At the HISS level, the (110) surface of Sc2PdAu [P4/mmm] (9.4 Å film) shows a calculated bandgap energy of 0.0 eV. According to N12, hexagonal AsAuLa(11-20) surface [P6_3/mmc] (film 6.6 angstroms in thickness) has a calculated bandgap energy of 0.0 eV. According to BEEF-vdW, the (110) surface of NiZnAl4 [I41/amd] (6.1 Å film) has a calculated bandgap energy of 0.0 eV. At the r²SCAN level, rhombohedral Au4CuMg2Sn [R-3m] shows a calculated bandgap energy of 0.0 eV. At the vdW-DF3-opt1 level, the (100) surface of Y2Ge5 [Pmmn] (9.7 Å film) shows a calculated bandgap energy of 0.0 eV. At the HSE06 level, chalcopyrite CuInS2 [I-42d] shows a calculated bandgap energy of 1.3 eV. Experiment gives it a band gap of 1.55 eV (chalcopyrite, direct). At the PBEsol level, orthorhombic Au3InPd(110) surface [Cmcm] (film 8.0 angstroms in thickness) shows a calculated bandgap energy of 0.0 eV. At the HSE06 level, monoclinic AsAu2O8P [C2] shows a calculated bandgap energy of 3.6 eV. According to HISS, trigonal BeSeTe2Zn2 [P3m1] has a calculated bandgap energy of 2.2 eV. According to HSE06, the (010) surface of Hg2Zn2STe3 [Cm] (4.3 Å film) has a calculated bandgap energy of 2.9 eV. According to HSE06, L21 GaRu2V(110) surface (film 8.4 angstroms in thickness) has a calculated bandgap energy of 0.0 eV. At the HSEsol level, the (010) surface of Sr2UCu2S5 [C2/m] (7.8 Å film) shows a calculated bandgap energy of 0.7 eV.